Simulation summary

## POFCl2 [P2_1/c], at 8 GPa
HSE06+D3(BJ) results
computed minimum direct energy gap: 7.325 eV

## L12 InAg3, -0.5% uniaxial strain along [111]
HSE06 results
remark: doubtful: the k-mesh, or the interpolation on it, may be too coarse
strain-induced change in total energy: 0.176 meV/atom
σ_uniaxial (tensile > 0): -0.652 GPa

## ordered Ba0.2Ca0.8O [C2/m]
SevenNet-0 (machine-learned potential) results
shear modulus (VRH average): 52.17 GPa
isotropic Young's modulus in the Voigt–Reuss–Hill (VRH) scheme: 129.8 GPa
maximum zone-centre vibrational frequency of the computational cell: 442.8 cm-1
Hill-averaged Poisson ratio: 0.244
polycrystalline longitudinal sound velocity: 6.224 km/s
vt (polycrystal): 3.620 km/s

## copper hafnium selenide Cu2HfSe3 [P2_1/m], on the lattice of Cu2HfS3
PBEsol results
electronic density of states near the Fermi level (within about 0.4 eV): 0.094 states/eV per atom

## calcium silver zinc silicide CaAgZnSi2 [I-4m2], -1.5% biaxial strain in the (001) plane
PET-OMat-S (machine-learned potential) results
average volume per atom: 18.4 A^3/atom

## ZrRhBi [F-43m], -1% biaxial strain in the (001) plane
RS-DDH results
computed minimum direct energy gap: 1.518 eV

## lead bismuth niobium oxide Pb2BiNbO6 [P4/mmm]
r2SCAN results
electronic density of states near the Fermi level (within about 0.2 eV): 0.181 states/eV per atom

## rubidium potassium sodium fluoride Rb2K3NaF6 [C2]
r²SCAN+D3(BJ) results
remark: doubtful: it includes the strain energy of another functional's geometry
formation enthalpy: -2.87 eV atom⁻¹

## intermetallic Mg2ScPd2 [C2/m], -0.8% uniaxial strain along [001]
HSE06 results
computed bandgap energy: 0.00 eV

## Cd2Mg2S3Se [Pmm2], at 3 GPa
r2SCAN results
εs: 7.3

## ruthenium germanide Ru2Ge3 [P-4c2], at 12 GPa
WC results
computed bandgap energy: 0.28 eV
expt.: Ru2Ge3 (high-temperature, P-4c2) at ambient pressure: band gap 0.34 eV (thermal gap)

## Al3P2As [P3m1]
TASK results
computed bandgap energy: 2.25 eV